Simulation summary

Crystal; Case; Theory; Remark; Result
interstitial O near the SiO2/Si0.5Ge0.5(001) interface, with the Si0.5Ge0.5 strained to Si; depth 1.7 Å in Si0.5Ge0.5 (interface 1), 2-fold Si coordination for q = 0, 3-fold for q = -2; DFT-HSE06; "one site in one model; one charge is only metastable; its depth differs with its charge; this method missed its lab check"; "Et − Ev (0/-2), a-SiO2 6.41 eV; energy from the 0/-2 transition level up to the amorphous SiO2 CBM 1.06 eV"
carbon substituted for silicon near the interface of SiO2 with the (1-100) face of 4H-SiC; 3-C, 1-O bonded site in 4H-SiC, 1.3 Å from interface 2; DFT-HSE06; "one site in one model; one charge is only metastable; this method missed its lab check"; "Et − Ev (0/-1), a-SiO2 6.54 eV; energy from the 0/-1 transition level up to the amorphous SiO2 CBM 0.93 eV; position of the 0/-2 charge transition level relative to the valence-band maximum of 4H-SiC 3.75 eV; EC − ε(0/-2) of 4H-SiC -0.61 eV; Et − Ev (0/-2), a-SiO2 6.24 eV; energy from the 0/-2 transition level up to the amorphous SiO2 CBM 1.23 eV"
Zn interstitial at the a-SiO2/a-InGaZnO4 interface, structural model 2; z = 0.7 Å into a-SiO2 (z = 0 at interface 1), nearest bonded atoms 4 O at q = +2 and 4 O at q = 0; DFT-HSE06; "one site in one model; one charge is only metastable; includes a wider rearrangement of the stack; this method missed its lab check"; "Et − Ev (+2/0), a-SiO2 4.09 eV; energy from the +2/0 transition level up to the amorphous SiO2 CBM 3.39 eV"
O_i near the SiO2/GaN interfaces (polar faces of GaN); 0.2 Å into the GaN from interface 1, the Ga face, (0001), of GaN against SiO2, bonded to 2 Ga + 1 N at charge +2, bonded to 3 Ga at charge -2; DFT-HSE06; "one site in one model; a metastable level; this method missed its lab check"; "Et − Ev (-1/-2), a-SiO2 3.12 eV; energy from the -1/-2 transition level up to the amorphous SiO2 CBM 4.35 eV"
N substituting for O near the a-HfO2/a-SiO2 interface; distance to interface 1 = 0.7 Å, in a-HfO2, nearest neighbors 1 × Hf, 1 × Si; DFT-HSE06; "one site in one model; a metastable level; this method missed its lab check"; "Et − Ev (0/-1), a-SiO2 2.40 eV; energy from the 0/-1 transition level up to the amorphous SiO2 CBM 5.07 eV"
interstitial O near the interface of SiO2 on Si(001); 0.4 Å into the Si from interface 1, bonded to 2 Si at charge +2, bonded to 2 Si at charge -2; DFT-HSE06; "one site in one model; one charge is only metastable; includes a wider rearrangement of the stack; its rebonding leaves an atom further out short of a bond; the defect moves or rebonds away from this site; this method missed its lab check"; "Et − Ev (0/-2), a-SiO2 5.89 eV; energy from the 0/-2 transition level up to the amorphous SiO2 CBM 1.58 eV"